{"compound": "Sc2ZnGa9", "space_group": "P4/mmm", "method": "r2SCAN", "bare plasma frequency ωpl [eV]": 6.16, "rms electron group velocity at EF [×10⁵ m/s]": 7.97, "ρ0 × λ [×10⁻¹⁶ Ω m²]": 11.1, "ωp,min [eV]": 5.64, "maximum plasma frequency [eV]": 6.40, "best-axis ρλ [×10⁻¹⁶ Ω m²]": 10.7}
{"compound": "Sc5Ir4Cu", "space_group": "P4/mmm", "method": "r2SCAN", "V/N [Å3/atom]": 16.7}
{"compound": "NaCe2Br6", "space_group": "P-31m", "method": "r2SCAN+U", "shortest Ce–Br bond length [Å]": 3.00, "shortest Na–Br bond length [Å]": 3.04}
{"compound": "Ru3Ir5", "space_group": "I-4m2", "method": "r2SCAN", "Ru 4d electron count per atom (filled states)": 7.2, "occupied Ru 4d band center relative to the Fermi level [eV]": -3.28, "Ir 5d electron count per atom (filled states)": 7.8, "occupied Ir 5d band center relative to the Fermi level [eV]": -3.93}
{"compound": "HfTiCu", "space_group": "P4/mmm", "method": "r2SCAN", "real part ε1 of the complex permittivity for 633 nm light": 0.32, "ε″(633 nm)": 30}
{"compound": "Zr6RuN", "space_group": "P-1", "method": "r2SCAN", "V/N [Å3/atom]": 19.4}
{"compound": "KPa2S5", "space_group": "Immm", "method": "r2SCAN+rVV10", "V/N [Å3/atom]": 24.8}
{"compound": "NiAg3Au12", "space_group": "P4/mmm", "method": "r2SCAN", "net magnetization [μB per atom]": 0.00}
{"compound": "Sr2Ga7Ge", "space_group": "P-4m2", "method": "r2SCAN", "unscreened plasma energy of the conduction electrons [eV]": 5.44, "smallest principal Drude plasma energy ħω_p [eV]": 2.05, "lowest bulk plasmon energy [eV]": 12.97, "solar absorptance of an opaque sample [%]": 37, "luminous transmittance of a 10 nm thick film [%]": 18, "hyperbolic window width [eV]": 0.00}
{"compound": "Sb2TeI", "space_group": "R-3m", "method": "r2SCAN+rVV10 shifted to the HSE06 gap", "theoretical energy difference ΔE (absorption onset minus band gap) [eV]": 0.16, "direct absorption onset at α = 10 μm⁻¹ [eV]": 0.98, "direct-transition absorption coefficient α(589 nm) [per μm]": 29, "ideal solar conversion efficiency of a 0.5 micron thick PV cell without phonon-assisted absorption [%]": 13.9}
{"compound": "CuAg2Au9", "space_group": "P4/mmm", "method": "r2SCAN", "Au–Au nearest-neighbor distance [Å]": 2.82, "shortest Cu–Au bond length [Å]": 2.82, "shortest Ag–Au bond length [Å]": 2.89}
{"compound": "YNbPd2Sn2", "space_group": "Pmn2_1", "method": "r2SCAN + SOC", "spin-orbit-induced spin splitting in the valence band [meV]": 0.00, "valence-band linear Rashba/Dresselhaus spin-splitting coefficient [eV Å]": 0.06, "magnitude of the conduction-band spin splitting [meV]": 21, "conduction-band spin-splitting constant α [eV Å]": 0.35}
{"compound": "Sr5Bi3O12", "space_group": "P-1", "method": "r2SCAN", "ΔEf [eV/atom]": -2.15}
{"compound": "WFe2Pt9", "space_group": "P4/mmm", "method": "r2SCAN", "mean atoms-in-molecules (AIM) basin volume for W [Å^3]": 12.3, "mean atoms-in-molecules (AIM) basin volume for Fe [Å^3]": 9.8, "mean atoms-in-molecules (AIM) basin volume for Pt [Å^3]": 16.3}
{"compound": "CsLiTlSb", "space_group": "R3m", "method": "r2SCAN+rVV10", "average electron effective mass [m0]": 0.34}
{"compound": "TiO(SO4)", "space_group": "C2/c", "method": "r2SCAN", "second-order elastic constant C44 [GPa]": 59.9, "second-order elastic constant C55 [GPa]": 44.9, "second-order elastic constant C66 [GPa]": 56.8, "second-order elastic constant C15 [GPa]": -34.3, "second-order elastic constant C25 [GPa]": -39.8, "second-order elastic constant C35 [GPa]": -26.5}